CHCCO* → CHC* + CO* on Rh(100) by rev-vdW-DF2 → carbon–carbon distance in the transition structure (bond being broken) 1.77 Å, rigid-slab imaginary frequency at the first-order saddle point, given as a positive number 527 cm⁻¹, q$_{ads}$(TS), net Bader charge -0.47 e, E$_{ZPE}$(TS) − E$_{ZPE}$(IS) -0.06 eV
reaction CHCHCC* → C$_2$H$_2$* + C2* on Si/Ti-terminated C54-TiSi$_2$(131) (axes a < b < c) by rev-vdW-DF2 → carbon–carbon distance in the transition structure (bond being broken) 2.10 Å, rigid-slab imaginary frequency at the first-order saddle point, given as a positive number 289 cm⁻¹, q$_{ads}$(TS), net Bader charge -3.17 e, E$_{ZPE}$(TS) − E$_{ZPE}$(IS) -0.14 eV
elementary step CHCHCHCC* → CHCHCH* + C2* over Al/Cu-terminated η2-CuAl(001) with lattice axes ordered b < c < a by rev-vdW-DF2 (remark: the surface itself rearranges) → carbon–carbon distance in the transition structure (bond being broken) 2.28 Å, rigid-slab imaginary frequency at the first-order saddle point, given as a positive number 320 cm⁻¹, q$_{ads}$(TS), net Bader charge -3.55 e, E$_{ZPE}$(TS) − E$_{ZPE}$(IS) -0.06 eV
the reaction CHCH(CH)O* → CHCHO* + CH* on Ir(100) by rev-vdW-DF2 → carbon–carbon distance in the transition structure (bond being broken) 2.03 Å, rigid-slab imaginary frequency at the first-order saddle point, given as a positive number 502 cm⁻¹, q$_{ads}$(TS), net Bader charge -0.65 e, E$_{ZPE}$(TS) − E$_{ZPE}$(IS) -0.07 eV